Simulation summary

With optB86b-vdW, we obtain for a bilayer of α-In2Se3-type In2Te3 (fourfold side down) sliding from AbBcA BcCaB to AbBcA CaAbC stacking (stacking written from the bottom layer up, anion sites capitalized) (remark: not checked against measurements; rough, as the gap is nearly or fully closed; a layer's own planes slip at some shifts, so it may keep its form only by symmetry; sensitive to the choice of valence shells) an interlayer binding energy (in AbBcA BcCaB stacking) of 20.61 meV/Å².